{"compound": "gas-phase dissociative electron attachment e⁻ + ZnH(NMe2) → Zn(NMe2)⁻ + H", "method": "r²SCAN-D4//ωB97X-D3(BJ)", "remark": "not checked against measurements", "reaction threshold energy from thermochemistry at 0 K [eV]": 2.05}